[DFT (r2SCAN)] zircon (ZrSiO4), (1 0 0) facet, O-terminated, with ZrSiO2 beneath: surface energy = 1.08 J/m2
[DFT (r2SCAN)] NaNbS2 [P63/mmc], (10-10) surface, ending in half a plane of NaNb over S: tensile surface stress averaged over directions = 0.5 N/m